Calculations on interstitial F at the Σ5 (310)[001] symmetric tilt grain boundary in fluorite CoSi2 (solute concentration per unit boundary area: 1.12 nm⁻²) with r2SCAN meta-GGA (remark: not checked against measurements; a lower structure may exist) yield a segregation energy from the same sort of site in bulk CoSi2 (negative if bound) (most stable site) of -1.48 eV.
Calculations on polar orthorhombic Hf0.5Zr0.5O2 (Pca2₁) with N on 3.12% of anion sites, charge-compensated by vacancies on 1.56% of O sites ((111) film, -2% biaxial strain, Hf16Zr16O61N2 SQS cell, homogeneous polarization switching with polar and spacer layers interchanged) with r2SCAN+rVV10 (remark: not checked against measurements) yield a switching barrier of 61.1 meV per formula unit, an energy of the reversed state relative to the start, with the dopants left in place of 40.0 meV per formula unit, a spontaneous polarization (half the charge switched along c) of 54.7 μC/cm² and a spontaneous polarization (normal to the film) of 32.6 μC/cm².
With HSE06-D3//r2SCAN+rVV10, we obtain for HCOOH on unpassivated GaAs(110) (molecular adsorbate, areal density 0.74 nm⁻²) (remark: the same calculation in r2SCAN+rVV10 missed its lab check) an adsorption energy (negative if bound) of -0.89 eV.
With GGA-PBEsol, we obtain for the band of the rock of CH3 bonded to Si (mixed with the bend of OH bonded to two Al; the highest in wavenumber of 3 such; 2 modes per cell) at the reacting site before the step O-SiMe3* + Al2Me6 → O-Al2Me5* + SiMe4 (earlier: SiMe3(NMe2) binds at O-H and loses NMe2 as HNMe2) on hydroxylated α-Al2O3(0001) surface with 15.3 bridging OH groups per nm² (1.4 nm² supercell) (remark: not checked against measurements; rough, from few k-points) an infrared intensity (per cell, summed over both in-plane directions) of 210 km/mol.
Calculations on the aqueous conversion of [AsO(C6H4O2)]⁻ (trigonal pyramidal, singlet, ligand bound by 2 phenolic O) to [As(C6H4O2)(OH)2]⁻ (seesaw, singlet, ligand bound by 2 phenolic O) (balanced by liquid water; ligand, in any protonation state: catecholate) with PBE0-D3(BJ)/SMD//B3LYP-D4 with no outer waters (remark: not checked against measurements) yield a standard Gibbs energy change at 25 °C of 14.3 kJ/mol.
Calculations on the first transition state in the aqueous cleavage of the Si-Si bond of SiH2(SiH3)-SiH3 (a cluster model of silicon) by OH⁻ (6 further explicit waters, etchant at 1 mol/L, associative path; at this point: Si-O forms) with B3LYP-D4/C-PCM yield a Si-Si distance (bond to the leaving group) of 2.341 Å, a magnitude of the imaginary frequency of 89 cm-1, a Si-O distance (forming bond) of 2.207 Å and an angle between the forming bond and the bond to the leaving group of 83 degrees.
With r2SCAN on HSE06 geometries, we obtain for a tungsten-on-hafnium substitution neighboring a strontium-on-hafnium substitution in HfZrO4 [#7] (polar orthorhombic phase, Hf and Zr in alternate (001) planes, charge -2, spin 1, about C1 symmetry, nucleus: O with 1 W at 2.07 Å, 1 Hf at 2.13 Å and 1 Zr at 2.15 Å, 2.07 Å from the atom with the most spin) (remark: the sign means little, as η is near 1) a quadrupole coupling eQVzz/h of ¹⁷O of 2.54 MHz.
Calculations on gaseous CHF=CF (name: 1,2-difluorovinyl radical) with G0W0@ωB97X-D3(BJ)//ωB97X-D3(BJ) (remark: not checked against measurements) yield a binding energy of occupied level 1 (counted from the highest, with levels of like energy grouped) of 10.6 eV, a binding energy of occupied level 2 (counted from the highest, with levels of like energy grouped) of 10.9 eV, a binding energy of occupied level 3 (counted from the highest, with levels of like energy grouped) of 11.6 eV, a binding energy of occupied level 4 (counted from the highest, with levels of like energy grouped) of 14.9 eV, a binding energy of occupied level 5 (counted from the highest, with levels of like energy grouped) of 16.8 eV and a binding energy of occupied level 6 (counted from the highest, with levels of like energy grouped) of 17.7 eV.
With rev-vdW-DF2, we obtain for Al(N(CH3)2)2Cl adsorbed on Al-terminated Ni2Al3(10-11) (remark: this method missed its lab check on binding energies) a harmonic free energy of adsorption at 10 Pa (200 °C) of -1.78 eV, a harmonic free energy of adsorption at 10 Pa (300 °C) of -1.46 eV and a harmonic free energy of adsorption at 10 Pa (400 °C) of -1.14 eV.
With ωB97M-V/SMD//B3LYP-D4, we obtain for Ga-O bond breaking by HF(aq) plus H3O⁺(aq) in Ga2O3 modeled as a GaCl2(H2O)-OGa(OH)2(H2O) cluster (3 additional explicit water molecules, 1 M preassociated etchant, incoming ligand binds to the metal first) (remark: this method missed its lab check; rough, as its top isn't a saddle; the metal has fewer neighbors than in many solids, so may react far more easily than its film; the metal may hold too few waters; ωB97M-V's barriers on metals are below measured ones; forms with a further bridge, which can be much lower, were left out) a gas-phase electronic part of the Gibbs energy barrier at 25 °C of 109.1 kJ/mol, a continuum solvation part of the Gibbs energy barrier at 25 °C of -93.8 kJ/mol, a zero-point part of the Gibbs energy barrier at 25 °C of 2.1 kJ/mol, a thermal enthalpy part of the Gibbs energy barrier at 25 °C of -6.2 kJ/mol and an entropic (-TΔS) part of the Gibbs energy barrier at 25 °C of 12.3 kJ/mol.
With a collision-limit estimate on r2SCAN-D4//PBE0-D3(BJ), we obtain for the gas-phase reaction V(SiMe3)Cl3 → VCl3 + SiMe3 (remark: not checked against measurements) a log10 of an upper bound on the high-pressure rate constant in s⁻¹ (200 °C) of 0.7, a log10 of an upper bound on the high-pressure rate constant in s⁻¹ (300 °C) of 4.0 and a log10 of an upper bound on the high-pressure rate constant in s⁻¹ (400 °C) of 6.3.
Calculations on an iridium-on-indium substitution in rhombohedral ZnInGaO4 [#160] (ordered structure, neutral charge state) with HSE06 hybrid DFT yield a distance from Ir to O (the 6 nearest O) of 2.09 Å and a stretching force constant between Ir and O (the 6 nearest O) of 7.7 eV/Å².
Calculations on Cl on S's site next to interstitial H in zinc-blende ZnS [F-43m] (charge 0, C2v symmetry, local vibrational mode: the 4th highest of 4, in a phonon gap) with r2SCAN meta-GGA (remark: its lab check passed, but had no case like this) yield a harmonic wavenumber of 244 cm-1 and a harmonic wavenumber (³⁷Cl in place of ³⁵Cl at the defect's Cl) of 240 cm-1.
Calculations on silicon on the nitrogen site neighboring a magnesium-on-silicon substitution in β-Si3N4 [#176] (N site in a shell of 3 Si, mean radius 1.74 Å, charge states -1 and -2 with net moments of 0 μB and 1 μB respectively, the -1 state being metastable) with r2SCAN meta-GGA (remark: such barriers missed their lab check, and real ones can be far lower) yield a Marcus capture barrier (electron capture at charge -1) of 0.06 eV and a Marcus capture barrier (hole capture at charge -2) of 0.76 eV.
Calculations on the reaction O(surface) + H2S(g) → S(surface) + H2O(g) on WO3(001) (monoclinic, initially bare) after O → S substitution at 3.7 nm⁻² (surface unit cell of 1.08 nm²) with RPBE//r2SCAN+rVV10 (remark: not checked against measurements) yield a mean reaction energy (from zero up to this coverage) of 0.21 eV and a mean reaction energy (from 2.8 per nm² up to this coverage) of 0.22 eV.
With RPBE, we obtain for diffusion of the pair of substitutional W and a vacancy on Ni sites along the (110) twin boundary in MnP-type NiSi (remark: not checked against measurements) a segregation energy from the same defect in bulk NiSi (negative if bound) of -0.87 eV.
With HSE06 hybrid DFT, we obtain for In on Hf's site near the interface of amorphous HfO2 on amorphous InGaZnO4 (2.1 Å into the amorphous HfO2 from interface 1, at a site bonded to 7 O) (remark: one site in one model; involves a charge at which the stack's own anions bond to each other; this method missed its lab check; includes rebonding) a mass-weighted displacement ΔQ between the charge states (+1/-1) of 12.2 amu^½ Å.
Calculations on substitutional tellurium neighboring substitutional tin in diamond cubic Si (M_tot = 0 μ_B at q = +2, M_tot = 1 μ_B at q = +1) with r2SCAN meta-GGA (remark: depends on the cell's size; this method missed its lab check) yield a transition level above valence band (+2/+1) of 0.43 eV and a transition level below conduction band (+2/+1) of 0.34 eV.
Calculations on Li on Ga's site next to Sc on Ga's site in wurtzite GaN [P63mc] (charge -1, spin 1/2, about C1 symmetry, nucleus: N with 4 Ga at 1.95 to 1.96 Å, 2.99 Å from the atom with the most spin) with PBEsol on HSE06 geometries yield an isotropic ¹⁴N hyperfine coupling a of 2.74 MHz, an axial ¹⁴N hyperfine coupling b (A∥ = a + 2b) of 2.75 MHz, a quadrupole coupling eQVzz/h of ¹⁴N of 0.16 MHz and a net spin on the atom (in its Voronoi cell) of 0.052 electrons.
Calculations on a C atom (bonded to 3 Si at 1.78 to 1.79 Å; 3.4 Å from the defect's centre; 1.2 Å into the 4H-SiC from the interface) at interstitial C (charge -1; spin moment 1 μB; 1.2 Å into the amorphous SiO2 from the interface) in a stack of SiO2 on 4H-SiC(1-100) with HSE06 ΔSCF (remark: atoms' shifts narrowly missed their lab check; one small model of the interface; the mean of any spin-split line) yield a core-level C 1s binding-energy shift (relative to the same atom without the defect) of -3.85 eV.
Calculations on a magnesium-on-zirconium substitution neighboring a chlorine-on-oxygen substitution in baddeleyite (ZrO2) (charge 0, spin 1/2, on the O site with 3 Zr at a mean 2.09 Å, about C1 symmetry, nucleus: O with 3 Zr at 2.05 to 2.13 Å, 2.69 Å from the atom with the most spin) with HSE06 hybrid DFT (remark: this charge is never the stable one) yield a net p spin on the atom (in its PAW sphere) of 0.027 electrons.
Calculations on interstitial-type O defect near the boundary of non-crystalline HfO2 on non-crystalline In2O3 (at a depth of 1.4 Å in amorphous In2O3 from interface 1, bonded to 2 In + 1 O for q = +2 and to 4 In for q = -2) with TASK (remark: one site in one model; the glass itself may hold the carrier; includes a wider rearrangement of the stack; the defect moves or rebonds away from this site; not converged with the cell's size; its depth differs with its charge; the same calculation in HSE06 missed its lab check) yield a transition level above valence band of amorphous In2O3 (+2/0) of 0.12 eV.
Calculations on an In atom (with a share of the trapped electrons; neighbours O at 2.13, 2.19 and 2.40 Å; nearest metal In at 3.12 Å; 4.07 Å from the defect) at an O vacancy holding one H (charge -1; as H on metal; the missing O was bonded to 4 In; nearest metals In at 2.0 Å, In at 2.2 Å, In at 2.4 Å, In at 2.6 Å and Ga at 3.4 Å) in a-In-Ga-O (cation ratio In:Ga = 2:1) with HSE06 ΔSCF on r2SCAN geometries (remark: not checked against measurements; a learned potential made the glass; it may ionize in a larger cell; metals trap two of the electrons, and in HSE06 such forms are almost never as stable as charge +1; includes a lasting rearrangement of the glass; without the cell's charged background, about 0.2 eV higher per unit of positive charge) yield a core-level In 3d binding-energy shift (relative to its element's mean in the defect-free film) of -0.75 eV.
With HSE06 ΔSCF on r2SCAN+rVV10 geometries, we obtain for a C atom (in a molecule with no bond to the surface; bonded to 2 H and 2 C; one of 2 alike) of intact adsorbed BuOH on trimethylsilylated α-cristobalite SiO2(101) (2.4 OSiMe3/nm², 2.4 OH/nm²) (adsorbed at an areal density of 0.61/nm²) (remark: not checked against measurements; one of several forms of this termination) a core-level C 1s binding-energy shift (relative to C bonded to 2 H and 2 C in gaseous BuOH, a mean over 2 such atoms) of -1.04 eV.